Computed values

BeZnS2 (R3m, #160)
functional: DFT (PBEsol)
remark: doubtful
basal-plane (⊥ c) lattice thermal conductivity at T = 300 K: 29.62 W/m·K